Relaxed structures from a DFT study of the reaction O-H* + SnCl4 → O-SnCl3* + HCl (first ligand exchange) on amorphous InGaZnO4 with 6.9 OH per nm²

They can include metastable forms, forms that only their symmetry keeps from distorting, and reference structures, such as a clean host or a free molecule. Many lattices were held, and may come from another functional. Learned potentials proposed many of the starting structures, and made any amorphous part.

A slab (4 Cl, 12 Ga, 14 H, 12 In, 55 O, 1 Sn and 12 Zn atoms), relaxed in r2SCAN+rVV10 with the first 49 atoms held:
110
Lattice="10.829 0 0 0.3179 10.7511 0 0 0 27.5" pbc="T T F"
H 6.159 1.301 6.038
H 9.985 6.903 6
O 6.706 1.677 6.732
H 1.832 8.44 6.737
O 10.09 6.826 6.95
O 8.868 9.608 7.05
H 6.772 5.285 7.134
O 2.513 8.651 7.381
H 3.297 10.146 7.561
Zn 3.717 7.121 7.902
Zn 6.086 3.032 8.03
O 6.423 4.947 7.963
O 2.601 5.678 8.016
In 7.698 0.346 8.124
Zn 0.766 6.134 8.088
Ga 9.493 8.29 8.071
O 3.888 10.652 8.162
O 5.386 7.717 8.442
O 4.489 2.702 9.114
O 0.259 7.92 9.051
O 1.716 3.176 9.243
Zn 1.709 9.127 9.236
Ga 4.83 9.322 9.173
O 7.258 2.042 9.269
In 2.622 1.39 9.402
H 9.552 5.044 9.396
O 10.501 5.272 9.447
O 8.415 7.617 9.45
O 6.345 10.305 9.376
In 3.377 4.463 9.578
In 6.727 6.307 9.645
O 9.246 10.39 9.787
O 0.994 0.127 9.881
O 3.435 8.628 10.243
In 5.629 1.426 10.6
O 8.09 4.944 10.619
O 4.987 5.459 10.582
Ga 10.218 0.599 10.681
O 9.913 2.411 10.734
Zn 8.079 2.971 10.749
In 10.23 7.105 10.838
In 7.68 9.351 10.783
In 0.573 3.853 10.89
O 3.678 0.929 11.12
O 2.184 5.177 11.183
Zn 4.381 7.154 11.381
O 6.286 7.765 11.385
O 6.467 2.804 11.964
Zn 2.419 8.978 11.968
O 0.572 8.509 11.863
O 6.606 0.092 11.981
O 1.547 2.385 12.146
Zn 5.483 4.42 12.222
O 10.365 5.483 12.201
O 8.796 8.345 12.418
O 9.985 0.31 12.517
Ga 8.661 4.876 12.51
Ga 2.919 1.199 12.908
O 3.344 7.328 12.923
Ga 7.126 7.701 13.049
Ga 10.318 9.318 13.132
O 8.872 3.226 13.343
In 2.331 5.458 13.257
O 3.053 10.102 13.324
In 10.736 2.117 13.424
O 7.317 5.874 13.42
In 6.603 1.293 13.623
O 4.246 4.588 13.661
O 4.484 1.688 13.884
Zn 4.112 8.639 14.194
O 6.026 8.59 14.197
O 0.98 6.753 14.396
O 1.66 1.324 14.477
O 1.094 4.131 14.595
Ga 4.761 3.265 14.849
H 1.508 7.373 14.942
O 10.775 9.544 14.906
O 7.575 0.05 15.029
O 6.624 2.989 14.956
Zn 1.863 10.274 15.211
O 9.966 2.053 15.433
Ga 8.46 3.211 15.376
O 9.086 5.015 15.369
Ga 10.904 5.425 15.439
Ga 7.603 6.11 15.357
O 8.291 7.821 15.433
Ga 7.067 9.271 15.614
O 2.838 8.628 15.696
Zn 9.35 0.322 15.917
In 1.47 2.58 16.11
O 6.069 5.686 16.188
O 3.582 3.179 16.312
Zn 10.038 8.297 16.291
H 3.257 8.612 16.566
H 5.764 6.435 16.72
H 3.71 3.909 16.942
O 10.81 6.65 16.879
O 1.219 0.673 16.997
O 5.898 9.107 16.982
O 9.352 9.792 17.331
O 0.531 4.123 17.355
H 10.48 3.765 17.631
Cl 8.311 3.076 17.664
H 6.185 9.568 17.777
H 1.517 0.44 17.882
Cl 3.175 5.709 18.233
H 9.762 9.949 18.188
Sn 0.859 5.995 18.516
Cl 0.962 8.216 19.373
Cl 10.688 4.949 20.312

A slab (4 Cl, 12 Ga, 14 H, 12 In, 55 O, 1 Sn and 12 Zn atoms), relaxed in r2SCAN+rVV10 with the first 49 atoms held:
110
Lattice="10.829 0 0 0.3179 10.7511 0 0 0 27.5" pbc="T T F"
H 6.159 1.301 6.038
H 9.985 6.903 6
O 6.706 1.677 6.732
H 1.831 8.44 6.737
O 10.09 6.826 6.95
O 8.868 9.608 7.05
H 6.772 5.285 7.134
O 2.513 8.651 7.381
H 3.297 10.146 7.561
Zn 3.717 7.121 7.902
Zn 6.086 3.032 8.03
O 6.423 4.947 7.963
O 2.601 5.678 8.016
In 7.698 0.346 8.124
Zn 0.766 6.134 8.088
Ga 9.493 8.29 8.071
O 3.888 10.652 8.162
O 5.386 7.717 8.442
O 4.489 2.702 9.114
O 0.259 7.92 9.051
O 1.716 3.176 9.243
Zn 1.709 9.127 9.236
Ga 4.83 9.322 9.173
O 7.258 2.042 9.269
In 2.622 1.39 9.402
H 9.552 5.044 9.396
O 10.501 5.272 9.447
O 6.345 10.305 9.376
O 8.415 7.617 9.45
In 3.377 4.463 9.578
In 6.727 6.307 9.645
O 9.246 10.389 9.787
O 0.994 0.127 9.881
O 3.435 8.629 10.243
In 5.629 1.426 10.6
O 8.09 4.944 10.619
O 4.987 5.459 10.582
Ga 10.218 0.599 10.681
O 9.913 2.411 10.734
Zn 8.079 2.971 10.749
In 10.23 7.105 10.838
In 7.68 9.351 10.783
In 0.573 3.853 10.89
O 3.678 0.929 11.12
O 2.184 5.177 11.183
Zn 4.381 7.154 11.381
O 6.287 7.765 11.385
O 6.467 2.804 11.964
Zn 2.419 8.977 11.968
O 0.564 8.511 11.88
O 6.599 0.083 11.977
O 1.534 2.363 12.141
O 10.402 5.537 12.221
Zn 5.665 4.569 12.284
Ga 8.669 4.987 12.439
O 8.765 8.321 12.438
O 9.957 0.354 12.525
Ga 2.891 1.196 12.87
O 3.297 7.315 12.904
Ga 7.113 7.558 13.114
Ga 10.268 9.345 13.078
O 8.914 3.31 13.21
O 7.165 5.719 13.226
In 2.286 5.43 13.273
O 3.033 10.111 13.333
In 10.747 2.174 13.475
In 6.495 1.233 13.622
O 4.225 4.569 13.615
O 4.423 1.655 13.918
O 5.987 8.618 14.146
Zn 4.071 8.58 14.183
O 1.615 1.341 14.493
O 0.98 4.048 14.56
Ga 4.728 3.269 14.787
O 1.24 6.612 14.762
O 10.763 9.652 14.836
O 6.587 2.93 15.023
Ga 8.383 3.327 15.008
O 7.388 0.047 15.135
H 1.799 7.312 15.188
Zn 1.87 10.3 15.162
O 8.312 7.81 15.309
O 9.712 2.088 15.458
Ga 7.06 9.153 15.545
O 9.113 4.885 15.617
O 2.761 8.646 15.664
Zn 9.206 0.325 15.845
Ga 0.235 5.34 15.764
In 1.594 2.579 16.129
Cl 5.123 6.277 16.09
Zn 10.333 8.404 16.192
O 3.683 3.171 16.342
Ga 8.531 6.398 16.45
H 3.056 8.551 16.587
O 10.325 6.695 16.944
O 1.298 0.695 17.042
H 3.839 3.889 16.977
O 0.998 4.294 17.199
O 6.257 8.914 17.238
O 9.451 9.806 17.311
H 1.804 0.46 17.828
H 6.685 9.474 17.905
O 7.483 6.284 17.98
H 0.666 4.407 18.094
H 9.917 10.072 18.11
Sn 5.521 7.144 18.318
Cl 3.443 8.305 18.66
H 8.009 6.49 18.769
Cl 4.793 5.095 19.287
Cl 6.612 8.122 20.206

A slab (4 Cl, 12 Ga, 14 H, 12 In, 55 O, 1 Sn and 12 Zn atoms), relaxed in r2SCAN+rVV10 with the first 49 atoms held:
110
Lattice="10.829 0 0 0.3179 10.7511 0 0 0 27.5" pbc="T T F"
H 6.159 1.301 6.038
H 9.985 6.903 6
O 6.706 1.677 6.732
H 1.831 8.44 6.737
O 10.09 6.826 6.95
O 8.868 9.608 7.05
H 6.772 5.285 7.134
O 2.513 8.651 7.381
H 3.297 10.146 7.561
Zn 3.717 7.121 7.902
Zn 6.086 3.032 8.03
O 6.423 4.947 7.963
O 2.601 5.678 8.016
In 7.698 0.346 8.124
Zn 0.766 6.134 8.088
Ga 9.493 8.29 8.071
O 3.888 10.652 8.162
O 5.386 7.717 8.442
O 4.489 2.702 9.114
O 0.259 7.92 9.051
O 1.716 3.176 9.243
Zn 1.709 9.127 9.236
Ga 4.83 9.322 9.173
O 7.258 2.042 9.269
In 2.622 1.39 9.402
H 9.552 5.044 9.396
O 10.501 5.272 9.447
O 6.345 10.305 9.376
O 8.415 7.617 9.45
In 3.377 4.463 9.578
In 6.727 6.307 9.645
O 9.246 10.389 9.787
O 0.994 0.127 9.881
O 3.435 8.629 10.243
In 5.629 1.426 10.6
O 8.09 4.944 10.619
O 4.987 5.459 10.582
Ga 10.218 0.599 10.681
O 9.913 2.411 10.734
Zn 8.079 2.971 10.749
In 10.23 7.105 10.838
In 7.68 9.351 10.783
In 0.573 3.853 10.89
O 3.678 0.929 11.12
O 2.184 5.177 11.183
Zn 4.381 7.154 11.381
O 6.287 7.765 11.385
O 6.467 2.804 11.964
Zn 2.419 8.977 11.968
O 0.561 8.512 11.88
O 6.606 0.082 11.986
O 1.534 2.362 12.133
O 10.404 5.541 12.22
Zn 5.663 4.565 12.287
Ga 8.672 4.989 12.438
O 9.958 0.352 12.529
O 8.758 8.32 12.459
Ga 2.894 1.194 12.875
O 3.298 7.31 12.903
Ga 7.097 7.553 13.094
Ga 10.273 9.342 13.087
O 8.92 3.316 13.207
O 7.17 5.721 13.231
In 2.285 5.425 13.277
O 3.038 10.106 13.333
In 10.759 2.176 13.482
In 6.501 1.238 13.628
O 4.223 4.563 13.613
O 4.435 1.654 13.914
O 5.988 8.595 14.149
Zn 4.062 8.576 14.186
O 1.648 1.35 14.484
O 0.979 4.046 14.568
Ga 4.729 3.267 14.791
O 1.241 6.612 14.763
O 10.752 9.646 14.847
O 6.594 2.937 15.018
Ga 8.39 3.342 15.005
O 7.334 0.056 15.205
H 1.796 7.319 15.186
Zn 1.862 10.316 15.194
O 9.701 2.084 15.445
O 8.333 7.873 15.465
O 9.117 4.904 15.616
Ga 7.013 9.145 15.572
O 2.756 8.643 15.663
Zn 9.18 0.309 15.805
Ga 0.245 5.344 15.773
In 1.595 2.569 16.143
Cl 5.158 6.222 16.087
O 3.687 3.15 16.341
Zn 10.353 8.427 16.265
Ga 8.555 6.392 16.506
H 3.044 8.554 16.588
O 1.425 0.673 17.025
H 3.862 3.838 17.004
O 10.35 6.692 16.976
O 0.992 4.285 17.199
O 6.181 8.881 17.245
O 9.928 10.004 17.39
H 0.7 0.449 17.624
H 5.898 9.67 17.726
O 7.477 6.257 18.014
H 0.749 4.448 18.115
H 9.311 9.912 18.123
Sn 5.495 7.066 18.335
Cl 3.438 8.246 18.66
H 7.973 6.439 18.828
Cl 4.751 4.991 19.24
Cl 6.556 7.995 20.259

A slab (4 Cl, 12 Ga, 14 H, 12 In, 55 O, 1 Sn and 12 Zn atoms), relaxed in r2SCAN+rVV10 with the first 49 atoms held:
110
Lattice="10.829 0 0 0.3179 10.7511 0 0 0 27.5" pbc="T T F"
H 6.159 1.301 6.038
H 9.985 6.903 6
O 6.706 1.677 6.732
H 1.831 8.44 6.737
O 10.09 6.826 6.95
O 8.868 9.608 7.05
H 6.772 5.285 7.134
O 2.513 8.651 7.381
H 3.297 10.146 7.561
Zn 3.717 7.121 7.902
Zn 6.086 3.032 8.03
O 6.423 4.947 7.963
O 2.601 5.678 8.016
In 7.698 0.346 8.124
Zn 0.766 6.134 8.088
Ga 9.493 8.29 8.071
O 3.888 10.652 8.162
O 5.386 7.717 8.442
O 4.489 2.702 9.114
O 0.259 7.92 9.051
O 1.716 3.176 9.243
Zn 1.709 9.127 9.236
Ga 4.83 9.322 9.173
O 7.258 2.042 9.269
In 2.622 1.39 9.402
H 9.552 5.044 9.396
O 10.501 5.272 9.447
O 6.345 10.305 9.376
O 8.415 7.617 9.45
In 3.377 4.463 9.578
In 6.727 6.307 9.645
O 9.246 10.389 9.787
O 0.994 0.127 9.881
O 3.435 8.629 10.243
In 5.629 1.426 10.6
O 8.09 4.944 10.619
O 4.987 5.459 10.582
Ga 10.218 0.599 10.681
O 9.913 2.411 10.734
Zn 8.079 2.971 10.749
In 10.23 7.105 10.838
In 7.68 9.351 10.783
In 0.573 3.853 10.89
O 3.678 0.929 11.12
O 2.184 5.177 11.183
Zn 4.381 7.154 11.381
O 6.287 7.765 11.385
O 6.467 2.804 11.964
Zn 2.419 8.977 11.968
O 0.557 8.52 11.875
O 6.58 0.064 12.004
O 1.525 2.354 12.125
O 10.401 5.536 12.211
Zn 5.661 4.562 12.298
Ga 8.676 4.978 12.442
O 9.942 0.35 12.525
O 8.757 8.319 12.459
Ga 2.886 1.196 12.87
O 3.304 7.319 12.901
Ga 7.108 7.538 13.072
Ga 10.277 9.341 13.097
O 8.913 3.313 13.22
O 7.177 5.709 13.25
In 2.303 5.426 13.279
O 3.043 10.114 13.32
In 10.748 2.172 13.481
In 6.518 1.251 13.632
O 4.278 4.631 13.694
O 4.437 1.661 13.888
O 5.967 8.39 14.241
Zn 4.054 8.615 14.173
O 1.645 1.357 14.476
O 1.002 4.053 14.551
O 1.215 6.632 14.694
Ga 4.718 3.242 14.799
O 10.748 9.672 14.848
O 6.597 2.944 15.015
Ga 8.399 3.37 15.033
H 1.759 7.329 15.128
O 7.27 0.03 15.225
Zn 1.823 10.347 15.218
O 9.683 2.068 15.438
O 8.423 7.951 15.527
O 9.148 4.922 15.631
Ga 7.004 9.098 15.595
Ga 0.242 5.356 15.747
H 6.221 5.973 15.747
O 2.763 8.711 15.658
Zn 9.129 0.298 15.802
In 1.566 2.566 16.143
O 3.668 3.141 16.341
Zn 10.346 8.454 16.291
O 6.662 5.937 16.612
Ga 8.551 6.416 16.57
H 3.064 8.54 16.557
H 3.734 3.943 16.889
O 10.405 6.696 16.936
O 1.402 0.677 17.038
Cl 3.615 6.251 17.108
O 5.918 8.68 17.095
O 0.947 4.263 17.186
O 9.973 10.058 17.402
H 0.629 0.454 17.578
H 5.697 9.388 17.716
H 0.634 4.404 18.084
H 9.377 9.929 18.146
Sn 5.659 6.785 18.249
Cl 8.085 7.121 18.829
Cl 5.655 4.755 19.448
Cl 4.808 8.285 19.858

A slab (4 Cl, 12 Ga, 14 H, 12 In, 55 O, 1 Sn and 12 Zn atoms), relaxed in r2SCAN+rVV10 with the first 49 atoms held:
110
Lattice="10.829 0 0 0.3179 10.7511 0 0 0 27.5" pbc="T T F"
H 6.159 1.301 6.038
H 9.985 6.903 6
O 6.706 1.677 6.732
H 1.832 8.44 6.737
O 10.09 6.826 6.95
O 8.868 9.608 7.05
H 6.772 5.285 7.134
O 2.513 8.651 7.381
H 3.297 10.146 7.561
Zn 3.717 7.121 7.902
Zn 6.086 3.032 8.03
O 6.423 4.947 7.963
O 2.601 5.678 8.016
In 7.698 0.346 8.124
Zn 0.766 6.134 8.088
Ga 9.493 8.29 8.071
O 3.888 10.652 8.162
O 5.386 7.717 8.442
O 4.489 2.702 9.114
O 0.259 7.92 9.051
O 1.716 3.176 9.243
Zn 1.709 9.127 9.236
Ga 4.83 9.322 9.173
O 7.258 2.042 9.269
In 2.622 1.39 9.402
H 9.552 5.044 9.396
O 10.501 5.272 9.447
O 8.415 7.617 9.45
O 6.345 10.305 9.376
In 3.377 4.463 9.578
In 6.727 6.307 9.645
O 9.246 10.39 9.787
O 0.994 0.127 9.881
O 3.435 8.628 10.243
In 5.629 1.426 10.6
O 8.09 4.944 10.619
O 4.987 5.459 10.582
Ga 10.218 0.599 10.681
O 9.913 2.411 10.734
Zn 8.079 2.971 10.749
In 10.23 7.105 10.838
In 7.68 9.351 10.783
In 0.573 3.853 10.89
O 3.678 0.929 11.12
O 2.184 5.177 11.183
Zn 4.381 7.154 11.381
O 6.286 7.765 11.385
O 6.467 2.804 11.964
Zn 2.419 8.978 11.968
O 0.561 8.511 11.882
O 6.605 0.081 11.987
O 1.534 2.363 12.135
O 10.405 5.541 12.219
Zn 5.663 4.562 12.282
Ga 8.673 4.988 12.438
O 9.959 0.352 12.53
O 8.757 8.322 12.461
Ga 2.894 1.196 12.875
O 3.3 7.311 12.902
Ga 7.097 7.552 13.092
Ga 10.275 9.343 13.089
O 8.921 3.317 13.206
O 7.171 5.721 13.229
In 2.287 5.424 13.275
O 3.038 10.108 13.33
In 10.76 2.177 13.486
In 6.501 1.23 13.634
O 4.223 4.56 13.608
O 4.436 1.654 13.913
Zn 4.067 8.585 14.178
O 5.992 8.589 14.153
O 1.65 1.349 14.485
O 0.979 4.041 14.57
Ga 4.735 3.268 14.788
O 1.25 6.604 14.765
O 10.753 9.646 14.85
O 6.596 2.931 15.017
Ga 8.39 3.342 15.003
O 7.326 0.05 15.221
H 1.801 7.316 15.182
Zn 1.864 10.315 15.198
O 9.695 2.079 15.441
O 8.342 7.883 15.486
O 9.117 4.906 15.612
Ga 7.006 9.138 15.583
O 2.765 8.643 15.656
Zn 9.177 0.306 15.809
Ga 0.247 5.341 15.773
In 1.608 2.567 16.144
Cl 5.245 6.175 16.059
O 3.694 3.15 16.339
Zn 10.354 8.428 16.271
Ga 8.561 6.39 16.512
H 3.049 8.537 16.581
O 1.436 0.671 17.027
H 3.898 3.806 17.027
O 10.359 6.69 16.976
O 0.965 4.266 17.199
O 6.125 8.849 17.233
O 9.945 10.01 17.397
H 0.709 0.449 17.623
H 5.976 9.621 17.793
O 7.504 6.263 18.035
H 0.833 4.482 18.126
H 9.342 9.926 18.142
Sn 5.495 7.011 18.317
Cl 3.363 8.051 18.627
H 8 6.461 18.845
Cl 4.833 4.896 19.205
Cl 6.476 8.006 20.249

A slab (12 Ga, 14 H, 12 In, 55 O and 12 Zn atoms), relaxed in r2SCAN+rVV10 with the first 49 atoms held:
105
Lattice="10.829 0 0 0.3179 10.7511 0 0 0 27.5" pbc="T T F"
H 6.159 1.301 6.038
H 9.985 6.903 6
O 6.706 1.677 6.732
H 1.832 8.44 6.737
O 10.09 6.826 6.95
O 8.868 9.608 7.05
H 6.772 5.285 7.134
O 2.513 8.651 7.381
H 3.297 10.146 7.561
Zn 3.717 7.121 7.902
Zn 6.086 3.032 8.03
O 6.423 4.947 7.963
O 2.601 5.678 8.016
In 7.698 0.346 8.124
Zn 0.766 6.134 8.088
Ga 9.493 8.29 8.071
O 3.888 10.652 8.162
O 5.386 7.717 8.442
O 4.489 2.702 9.114
O 0.259 7.92 9.051
O 1.716 3.176 9.243
Zn 1.709 9.127 9.236
Ga 4.83 9.322 9.173
O 7.258 2.042 9.269
In 2.622 1.39 9.402
H 9.552 5.044 9.396
O 10.501 5.272 9.447
O 8.415 7.617 9.45
O 6.345 10.305 9.376
In 3.377 4.463 9.578
In 6.727 6.307 9.645
O 9.246 10.39 9.787
O 0.994 0.127 9.881
O 3.435 8.628 10.243
In 5.629 1.426 10.6
O 8.09 4.944 10.619
O 4.987 5.459 10.582
Ga 10.218 0.599 10.681
O 9.913 2.411 10.734
Zn 8.079 2.971 10.749
In 10.23 7.105 10.838
In 7.68 9.351 10.783
In 0.573 3.853 10.89
O 3.678 0.929 11.12
O 2.184 5.177 11.183
Zn 4.381 7.154 11.381
O 6.286 7.765 11.385
O 6.467 2.804 11.964
Zn 2.419 8.978 11.968
O 0.571 8.495 11.884
O 6.597 0.091 11.964
O 1.555 2.393 12.157
Zn 5.467 4.418 12.205
O 10.403 5.521 12.208
O 8.794 8.35 12.396
O 10 0.341 12.531
Ga 8.68 4.957 12.455
Ga 2.879 1.195 12.891
O 3.291 7.315 12.89
Ga 7.142 7.69 13.095
Ga 10.305 9.336 13.113
O 8.894 3.273 13.213
In 2.25 5.435 13.29
O 3.004 10.117 13.326
O 7.345 5.844 13.44
In 10.758 2.173 13.473
In 6.47 1.215 13.631
O 4.227 4.603 13.645
O 4.416 1.705 13.906
O 5.948 8.619 14.13
Zn 4.05 8.613 14.154
O 1.597 1.294 14.503
O 0.879 4.055 14.587
Ga 4.749 3.301 14.829
O 1.309 6.568 14.799
O 10.733 9.523 14.899
O 7.421 0.013 15.041
O 6.598 2.911 15.011
Ga 8.424 3.226 15.046
O 8.206 7.811 15.237
Zn 1.815 10.236 15.223
H 1.814 7.257 15.276
Ga 7.654 6.064 15.423
O 9.746 2.009 15.474
O 9.007 4.858 15.63
Ga 6.973 9.202 15.595
Zn 9.234 0.225 15.815
O 2.938 8.707 15.765
Ga 0.165 5.383 15.862
In 1.489 2.557 16.117
O 6.072 5.699 16.224
Zn 10.004 8.194 16.245
O 3.61 3.218 16.314
H 3.502 8.812 16.543
H 5.696 6.523 16.569
H 3.67 4.004 16.872
O 1.207 0.655 17.024
O 10.499 6.649 17.05
O 5.819 8.933 16.976
O 9.158 9.722 17.235
O 0.948 4.2 17.262
H 6.191 9.227 17.813
H 1.592 0.429 17.876
H 0.441 4.246 18.078
H 9.521 9.875 18.111

A slab (3 Cl, 12 Ga, 13 H, 12 In, 55 O, 1 Sn and 12 Zn atoms), relaxed in r2SCAN+rVV10 with the first 49 atoms held:
108
Lattice="10.829 0 0 0.3179 10.7511 0 0 0 27.5" pbc="T T F"
H 6.159 1.301 6.038
H 9.985 6.903 6
O 6.706 1.677 6.732
H 1.831 8.44 6.737
O 10.09 6.826 6.95
O 8.868 9.608 7.05
H 6.772 5.285 7.134
O 2.513 8.651 7.381
H 3.297 10.146 7.561
Zn 3.717 7.121 7.902
Zn 6.086 3.032 8.03
O 6.423 4.947 7.963
O 2.601 5.678 8.016
In 7.698 0.346 8.124
Zn 0.766 6.134 8.088
Ga 9.493 8.29 8.071
O 3.888 10.652 8.162
O 5.386 7.717 8.442
O 4.489 2.702 9.114
O 0.259 7.92 9.051
O 1.716 3.176 9.243
Zn 1.709 9.127 9.236
Ga 4.83 9.322 9.173
O 7.258 2.042 9.269
In 2.622 1.39 9.402
H 9.552 5.044 9.396
O 10.501 5.272 9.447
O 6.345 10.305 9.376
O 8.415 7.617 9.45
In 3.377 4.463 9.578
In 6.727 6.307 9.645
O 9.246 10.389 9.787
O 0.994 0.127 9.881
O 3.435 8.629 10.243
In 5.629 1.426 10.6
O 8.09 4.944 10.619
O 4.987 5.459 10.582
Ga 10.218 0.599 10.681
O 9.913 2.411 10.734
Zn 8.079 2.971 10.749
In 10.23 7.105 10.838
In 7.68 9.351 10.783
In 0.573 3.853 10.89
O 3.678 0.929 11.12
O 2.184 5.177 11.183
Zn 4.381 7.154 11.381
O 6.287 7.765 11.385
O 6.467 2.804 11.964
Zn 2.419 8.977 11.968
O 0.552 8.529 11.864
O 6.554 0.067 11.989
O 10.434 5.539 12.209
O 1.524 2.365 12.291
Zn 5.686 4.581 12.28
Ga 8.702 4.989 12.438
O 9.996 0.356 12.548
O 8.749 8.3 12.456
Ga 2.914 1.226 12.833
O 3.279 7.361 12.889
Ga 7.088 7.542 13.084
Ga 10.25 9.332 13.09
O 8.928 3.314 13.184
O 7.188 5.712 13.219
In 2.243 5.46 13.277
O 2.957 10.182 13.327
In 6.478 1.262 13.624
O 4.228 4.679 13.595
In 10.755 2.188 13.653
O 4.373 1.715 13.913
O 5.969 8.437 14.203
Zn 4.076 8.592 14.191
O 0.974 4.076 14.604
Ga 4.72 3.349 14.732
O 1.193 6.687 14.712
O 1.451 1.311 14.908
O 6.544 3 14.946
O 10.7 9.557 14.856
Ga 8.316 3.458 14.968
Zn 1.778 10.178 14.978
O 7.257 0.027 15.113
H 1.752 7.338 15.195
O 9.467 2.092 15.456
O 9.117 5.018 15.476
Zn 9.062 0.24 15.712
O 2.81 8.676 15.675
Ga 6.83 9.19 15.68
Ga 0.2 5.454 15.762
O 8.276 8.072 15.81
In 1.704 2.785 16.319
O 3.775 3.423 16.327
Zn 10.223 8.521 16.536
H 3.272 8.795 16.519
Ga 8.43 6.387 16.567
H 3.866 4.25 16.819
O 5.494 9.176 16.909
H 10.173 2.114 16.953
O 10.238 6.692 17.007
O 1.31 4.706 17.16
O 6.98 5.754 17.414
O 10.018 10.26 17.389
H 5.486 9.933 17.503
O 0.084 2.104 17.624
H 6.453 6.473 17.782
Cl 2.713 0.916 17.996
H 0.907 4.805 18.031
Sn 0.35 0.244 18.475
Cl 1.514 8.762 18.706
Cl 10.676 0.81 20.651

A slab (3 Cl, 12 Ga, 13 H, 12 In, 55 O, 1 Sn and 12 Zn atoms), relaxed in r2SCAN+rVV10 with the first 49 atoms held:
108
Lattice="10.829 0 0 0.3179 10.7511 0 0 0 27.5" pbc="T T F"
H 6.159 1.301 6.038
H 9.985 6.903 6
O 6.706 1.677 6.732
H 1.831 8.44 6.737
O 10.09 6.826 6.95
O 8.868 9.608 7.05
H 6.772 5.285 7.134
O 2.513 8.651 7.381
H 3.297 10.146 7.561
Zn 3.717 7.121 7.902
Zn 6.086 3.032 8.03
O 6.423 4.947 7.963
O 2.601 5.678 8.016
In 7.698 0.346 8.124
Zn 0.766 6.134 8.088
Ga 9.493 8.29 8.071
O 3.888 10.652 8.162
O 5.386 7.717 8.442
O 4.489 2.702 9.114
O 0.259 7.92 9.051
O 1.716 3.176 9.243
Zn 1.709 9.127 9.236
Ga 4.83 9.322 9.173
O 7.258 2.042 9.269
In 2.622 1.39 9.402
H 9.552 5.044 9.396
O 10.501 5.272 9.447
O 6.345 10.305 9.376
O 8.415 7.617 9.45
In 3.377 4.463 9.578
In 6.727 6.307 9.645
O 9.246 10.389 9.787
O 0.994 0.127 9.881
O 3.435 8.629 10.243
In 5.629 1.426 10.6
O 8.09 4.944 10.619
O 4.987 5.459 10.582
Ga 10.218 0.599 10.681
O 9.913 2.411 10.734
Zn 8.079 2.971 10.749
In 10.23 7.105 10.838
In 7.68 9.351 10.783
In 0.573 3.853 10.89
O 3.678 0.929 11.12
O 2.184 5.177 11.183
Zn 4.381 7.154 11.381
O 6.287 7.765 11.385
O 6.467 2.804 11.964
Zn 2.419 8.977 11.968
O 0.549 8.531 11.865
O 6.549 0.065 11.988
O 10.434 5.537 12.207
O 1.528 2.365 12.297
Zn 5.688 4.581 12.28
Ga 8.704 4.985 12.439
O 8.746 8.298 12.462
O 9.998 0.358 12.55
Ga 2.921 1.226 12.832
O 3.287 7.367 12.892
Ga 7.083 7.536 13.077
Ga 10.246 9.334 13.094
O 8.929 3.31 13.186
O 7.188 5.707 13.216
In 2.252 5.462 13.276
O 2.954 10.185 13.329
In 6.493 1.268 13.62
O 4.232 4.676 13.596
In 10.76 2.193 13.661
O 4.381 1.711 13.914
O 5.978 8.417 14.217
Zn 4.081 8.611 14.198
O 0.984 4.073 14.606
Ga 4.726 3.345 14.733
O 1.199 6.687 14.704
O 1.44 1.306 14.928
O 6.551 3.002 14.946
O 10.687 9.547 14.864
Ga 8.321 3.473 14.972
Zn 1.766 10.173 14.979
O 7.29 0.017 15.08
H 1.755 7.34 15.19
O 9.126 5.045 15.447
O 9.471 2.11 15.47
Zn 9.078 0.254 15.718
O 2.799 8.673 15.675
Ga 6.822 9.212 15.684
Ga 0.211 5.457 15.759
O 8.246 8.092 15.938
In 1.708 2.785 16.329
O 3.781 3.42 16.328
H 3.275 8.813 16.509
Ga 8.446 6.374 16.595
Zn 10.218 8.529 16.569
H 3.859 4.256 16.806
O 5.416 9.325 16.826
H 10.173 2.133 16.971
O 10.256 6.692 17.01
O 1.326 4.712 17.158
O 7.052 5.613 17.432
H 5.395 10.124 17.363
O 10.033 10.278 17.397
O 0.084 2.124 17.64
Cl 2.713 0.953 18.044
H 0.926 4.818 18.03
H 6.552 6.243 17.961
Sn 0.35 0.268 18.498
Cl 1.511 8.789 18.748
Cl 10.649 0.842 20.668
